crystal & system & method & calculated VBM–CBM gap [eV] \\
\hline
IrO$_2$ & (100) surface slab, approx. thickness 9 Å, S instead of the outermost O & DFT (LDA) & 0.0 \\